Computed values

La12Ni6Sb in Im-3, 121Sb Mössbauer spectrum; r2SCAN; Sb IS vs. InSb 1.02 mm/s; nuclear quadrupole coupling constant of antimony 0.00 mm/s
W6Ti7O30 in #1; r2SCAN+U; stiffness coefficient c11 168 GPa; stiffness coefficient c12 50.9 GPa; stiffness coefficient c13 46.4 GPa; stiffness coefficient c22 155 GPa; stiffness coefficient c23 49.2 GPa; stiffness coefficient c33 226 GPa
TbBr2Cl in C2/m; r2SCAN+rVV10; in-plane electron effective mass 1.2 mₑ; DOS effective mass md* of the conduction band 2.7 mₑ; conduction band effective density of states Nc at room temperature 1.1e+20 cm^-3; splitting between the lowest and second-lowest conduction bands 0.06 eV; hole effective mass mp* 1.9 mₑ; in-plane mh* 2.8 mₑ
La2NiGa7 in P-4m2; r2SCAN; g(EF) 0.36 per eV per atom